DFT results

formula & symmetry & functional & bulk modulus B$_0$ [GPa] \\
\hline
Ca$_9$Mn$_2$N$_8$ & #8 & DFT-r2SCAN & 62 \\
Cu$_2$MnS$_3$ & #43 & DFT-r2SCAN & 77 \\
MgMnS2 & R3m & DFT-r2SCAN & 60 \\
HoIn & #221 & DFT-r2SCAN & 64 \\
Ba$_2$BiAs$_2$ & #71 & r2SCAN+rVV10 & 45 \\
Zr$_2$AuAl$_2$ & #127 & DFT-r2SCAN & 127 \\
Bi$_4$SnTe$_7$ & #164 & r2SCAN+rVV10 & 32 \\
V$_2$Fe$_5$ & #139 & DFT-r2SCAN & 156 \\
Y$_2$Nb$_2$C$_3$ & #12 & DFT-r2SCAN & 152 \\
brannerite-type MgV$_2$O$_6$ & - & r2SCAN+rVV10 & 46 \\
TaMnPt6 & P4/mmm & DFT-r2SCAN & 249 \\
Ca$_2$Ga$_2$Sn & #65 & DFT-r2SCAN & 44 \\